Task: estimate the r2SCAN meta-GGA result for diffusion of interstitial C in zirconium diboride (ZrB2) [P6/mmm] (carbon kicking out lattice B, highest saddle for diffusion in 3D, C next to 2 B and 2 Zr).
Answer: lower C vibrational frequency ħω normal to the jump path in a rigid host lattice 77 meV and higher vibrational energy ħω of C perpendicular to the migration path (host atoms fixed) 115 meV